DFT results

According to DFT-r2SCAN, a Zn atom (bonded to 4 O; 3.15 Å from the defect) at an O vacancy (charge 0; the missing O was bonded to 1 In and 3 Zn; nearest metals Zn at 1.5 Å, Zn at 2.0 Å, Zn at 2.4 Å, In at 2.5 Å and Zn at 3.1 Å) in amorphous In-Zn-O with In:Zn = 1:5 (remark: such values missed their lab check; a learned potential made the glass) has a ⁶⁷Zn NMR quadrupolar coupling parameter C_Q of 32.8 MHz and a η (EFG) of 0.43.
According to DFT-r2SCAN, a Zn atom (bonded to 4 O; 3.71 Å from the defect) at an O vacancy holding two H (charge 0; as two H on metals; the missing O was bonded to 4 Zn; nearest metals Zn at 1.6 Å, Zn at 1.8 Å, Zn at 2.3 Å, Zn at 2.6 Å and Zn at 3.4 Å) in amorphous Ga-Zn-O with Ga:Zn = 1:2 (remark: such values missed their lab check; a learned potential made the glass) has a ⁶⁷Zn NMR quadrupolar coupling parameter C_Q of 15.7 MHz and a η (EFG) of 0.86.
According to r2SCAN with semicore states, a Zn atom (bonded to 5 O at 1.95 to 2.45 Å) in amorphous In-Zn oxide (In:Zn = 1:2) (defect-free, quenched sample 6) (remark: such values missed their lab check; a learned potential made the glass) has a ⁶⁷Zn NMR quadrupolar coupling parameter C_Q of -24.3 MHz.
According to DFT-r2SCAN, a Zn atom (bonded to 4 O; 3.42 Å from the defect) at an O vacancy (charge 0; the missing O was bonded to 1 In and 3 Zn; nearest metals Zn at 1.8 Å, Zn at 1.9 Å, In at 2.2 Å, Zn at 2.8 Å and Zn at 3.4 Å) in amorphous In-Zn-O with In:Zn = 1:3 (remark: such values missed their lab check; a learned potential made the glass) has a ⁶⁷Zn NMR quadrupolar coupling parameter C_Q of 16.0 MHz and a η (EFG) of 0.51.
At the HSE06 on r2SCAN geometries level, a Zn atom (bonded to 3 O and 1 H; to 4 O without the defect; 1.74 Å from the defect) at an O vacancy holding one H (charge -1; as H on metal; the missing O was bonded to 1 Ga and 3 Zn; nearest metals Ga at 1.6 Å, Zn at 1.7 Å, Zn at 2.1 Å, Zn at 2.2 Å and Zn at 3.0 Å) in amorphous Ga-Zn-O with Ga:Zn = 1:5 (remark: such values missed their lab check; a learned potential made the glass; it may ionize in a larger cell; metals trap two of the electrons, and in HSE06 such forms are almost never as stable as charge +1) shows a ⁶⁷Zn NMR quadrupolar coupling parameter C_Q of 32.5 MHz.
At the DFT-r2SCAN level, a Zn atom (bonded to 4 O; 3.99 Å from the defect) at an O vacancy (charge +2; the missing O was bonded to 2 Ga and 1 Zn; nearest metals Ga at 1.9 Å, Zn at 2.0 Å, Ga at 2.7 Å, Ga at 3.3 Å and Zn at 3.4 Å) in amorphous Ga-Zn-O with Ga:Zn = 1:1 (remark: such values missed their lab check; a learned potential made the glass) shows a ⁶⁷Zn NMR quadrupolar coupling parameter C_Q of -26.3 MHz and a η (EFG) of 0.49.